{"compound": "Li2HfWN4", "space_group": "Pmn21", "method": "r2SCAN", "crystallographic density D_x [g/cc]": 7.54, "cohesive energy (E_coh) [eV atom⁻¹]": 5.71}
{"compound": "MgZr2N3", "space_group": "Pnma", "method": "r2SCAN", "E_form [eV atom⁻¹]": -1.74}
{"compound": "monoclinic Fr2O9Si4 (001)", "space_group": "C2/m", "method": "r2SCAN", "γ_surf [J/m2]": 0.23}
{"compound": "Ca3Si2C2", "space_group": "Cmmm", "method": "HSE06", "crystallographic density D_x [g/cc]": 2.30, "E_compound − E_competing phases [meV/atom]": 57}
{"compound": "γ-B3LaO6", "method": "r2SCAN", "E_form [eV atom⁻¹]": -2.98}
{"compound": "tetragonal C2LiN7Na4", "space_group": "I4/mmm", "method": "r2SCAN, of the electrons alone, at long wavelengths", "n_max − n_min": 0.030, "index of refraction (n)": 1.668}
{"compound": "orthorhombic AlBe4PSe4 (110)", "space_group": "Cmc21", "method": "r2SCAN", "γ_surf [J/m2]": 0.41}
{"compound": "triclinic manganese titanium oxide Mn2TiO6", "space_group": "P1", "method": "r2SCAN", "magnetic moment [Bohr magnetons per atom]": 0.00}
{"compound": "monoclinic Cs3F6Sb", "space_group": "P21", "method": "r2SCAN", "E_form [eV atom⁻¹]": -2.81}
{"compound": "monoclinic Ac2O4", "space_group": "C2/m", "system": "temperature: 300", "method": "HSE06", "lattice thermal conductivity along the most conductive direction at 300 K from the Boltzmann transport equation with HSE06 [W/m-K]": 9.45, "HSE06-BTE average κ_lat at 300 K with no isotope scattering [W/m-K]": 8.06, "4ph share of the total scattering rate of heat-carrying phonons at 300 K (HSE06 phonon BTE) [%]": 6.5, "phonon MFP at 50% of cumulative κ_L at 300 K from the HSE06 Boltzmann transport equation [nm]": 36.8, "lattice thermal conductivity κ_a at 300 K (Boltzmann transport, HSE06 hybrid functional) [W/m-K]": 9.16, "bb component of the lattice thermal conductivity tensor at 300 K (BTE with HSE06 force constants) [W/m-K]": 8.72}
{"compound": "cubic potassium molybdenum oxide KMoO3", "space_group": "Pm-3m", "system": "compare: mixture", "method": "PBEsol", "V_PBEsol [Å3/atom]": 11.91, "PBEsol formation enthalpy ΔH_f at 0 K [eV atom⁻¹]": -2.134, "maximum local magnetic moment (PBEsol) [μ_B]": 0.00}
{"compound": "Na2AgBi", "space_group": "Cmcm", "system": "temperature: 600, bands: hse06, carriers: electrons, doping: 19", "method": "derived from AMSET without the carriers' screening of phonons (r2SCAN's bands fitted to HSE06's, with spin-orbit coupling), and from the phonons' Boltzmann equation (r2SCAN+rVV10)", "peak n-type ZT at 600 K with the lattice thermal conductivity scaled from 300 K": 0.77}